At the DFT (r2SCAN) level, a Ga atom (neighbours O at 1.79, 1.84, 1.87 and 1.89 Å; nearest metal Zn at 2.90 Å; 4.47 Å from the defect) at an O vacancy (charge +1; the missing O was bonded to 1 Ga and 2 Zn; nearest metals Ga at 1.8 Å, Zn at 2.1 Å, Zn at 2.1 Å, Zn at 3.2 Å and Zn at 3.5 Å) in a-InGaZnO4 cooled at a rate of 3 × 10¹² K/s (remark: not checked against measurements; a learned potential made the glass; this method's Ga and In couplings were 30 to 70% too small in two measured radicals; the isotropic part lacks core polarization; this form is never the stable one in HSE06) shows an isotropic average Tr(A)/3 of the ⁶⁹Ga hyperfine tensor of 69.5 MHz, a smallest-magnitude principal value of the ⁶⁹Ga hyperfine tensor of 66.2 MHz, a gallium-69 principal hyperfine parameter A of intermediate magnitude of 66.4 MHz and a ⁶⁹Ga HFC tensor principal value of greatest magnitude of 76.1 MHz.
At the HSE06 on r²SCAN geometries level, a Ga atom (neighbours O at 1.80, 1.89, 1.90 and 1.91 Å; nearest metal Ga at 2.89 Å; 2.92 Å from the defect) at interstitial H (charge 0; as unbonded H; nearest metals Ga at 2.6 Å, Ga at 2.9 Å, Ga at 2.9 Å, Ga at 2.9 Å and Ga at 3.0 Å) in glassy Ga2O3 (remark: a learned potential made the glass; the structure isn't a minimum in HSE06; this method's Ga and In couplings were 30 to 70% too small in two measured radicals; the isotropic part lacks core polarization; this form is never the stable one in HSE06) shows an isotropic average Tr(A)/3 of the ⁶⁹Ga hyperfine tensor of -14.8 MHz, a smallest-magnitude principal value of the ⁶⁹Ga hyperfine tensor of -14.1 MHz, a gallium-69 principal hyperfine parameter A of intermediate magnitude of -15.0 MHz and a ⁶⁹Ga HFC tensor principal value of greatest magnitude of -15.3 MHz.
According to LAK on r²SCAN geometries, a Ga atom (neighbours O at 1.83, 1.87, 1.90 and 1.91 Å; nearest metal Ga at 2.91 Å; 1.85 Å from the defect) at an O vacancy (charge +1; the missing O was bonded to 3 Ga; nearest metals Ga at 1.7 Å, Ga at 1.9 Å, Ga at 2.1 Å, Ga at 2.8 Å and Zn at 3.1 Å) in amorphous GaZnO_x (Ga/Zn = 5/1) (remark: not checked against measurements; a learned potential made the glass; the isotropic part lacks core polarization; this form is never the stable one in HSE06) has an isotropic average Tr(A)/3 of the ⁶⁹Ga hyperfine tensor of 191 MHz, a smallest-magnitude principal value of the ⁶⁹Ga hyperfine tensor of 168 MHz, a gallium-69 principal hyperfine parameter A of intermediate magnitude of 171 MHz and a ⁶⁹Ga HFC tensor principal value of greatest magnitude of 233 MHz.
At the LAK on r²SCAN geometries level, a Ga atom (neighbours O at 1.86, 1.89, 1.91, 1.91 and 2.29 Å; nearest metal Ga at 2.83 Å; 4.52 Å from the defect) at an O vacancy (charge +1; the missing O was bonded to 2 Ga and 1 Zn; nearest metals Zn at 1.9 Å, Ga at 1.9 Å, Ga at 2.5 Å, Ga at 3.1 Å and Ga at 3.2 Å) in amorphous Ga-Zn oxide (Ga:Zn = 2:1) (remark: not checked against measurements; a learned potential made the glass; the isotropic part lacks core polarization; this form is never the stable one in HSE06) shows an isotropic average Tr(A)/3 of the ⁶⁹Ga hyperfine tensor of 45.8 MHz, a smallest-magnitude principal value of the ⁶⁹Ga hyperfine tensor of 43.8 MHz, a gallium-69 principal hyperfine parameter A of intermediate magnitude of 44.2 MHz and a ⁶⁹Ga HFC tensor principal value of greatest magnitude of 49.5 MHz.
According to DFT (r2SCAN), a Ga atom (neighbours O at 1.82, 1.92 and 1.92 Å; nearest metal Zn at 3.06 Å; 1.77 Å from the defect) with the most spin in its sphere at an O vacancy (charge +1; the missing O was bonded to 2 Ga and 1 Zn; nearest metals Ga at 1.8 Å, Zn at 2.2 Å, Ga at 2.9 Å, Zn at 2.9 Å and Ga at 3.2 Å) in amorphous GaZnO_x (Ga/Zn = 1/1) (remark: not checked against measurements; a learned potential made the glass; this method's Ga and In couplings were 30 to 70% too small in two measured radicals; the isotropic part lacks core polarization; this form is never the stable one in HSE06) has an isotropic average Tr(A)/3 of the ⁶⁹Ga hyperfine tensor of 2683 MHz, a smallest-magnitude principal value of the ⁶⁹Ga hyperfine tensor of 2606 MHz, a gallium-69 principal hyperfine parameter A of intermediate magnitude of 2607 MHz and a ⁶⁹Ga HFC tensor principal value of greatest magnitude of 2835 MHz.